{"formula": "interstitial C near the interface between nitrided SiO₂ and the polar faces of 4H-SiC", "case": "2.2 Å into the amorphous SiO2 from interface 2, the C face, (000-1), of 4H-SiC against nitrided SiO2, bonded to 1 O + 1 Si at charge +2, bonded to 1 O + 2 Si at charge -2", "xc": "r²SCAN", "remark": "one site in one model; one charge is only metastable; includes a wider rearrangement of the stack; its rebonding leaves an atom further out short of a bond; the defect moves or rebonds away from this site; not converged with the cell's size; the same calculation in HSE06 missed its lab check", "E_t − E_v (0/-1), 4H-SiC [eV]": 2.68, "E_t − E_v (0/-2), 4H-SiC [eV]": 2.71, "E_t − E_v (-1/-2), 4H-SiC [eV]": 2.74}